Computed values

| Crystal | Method | Mixing energy relative to Fe and Co in the Im-3m structure [meV/atom] |
|---|---|---|
| D03 Co3Fe | MACE-MPA-0 (machine-learned potential) | -37.08 |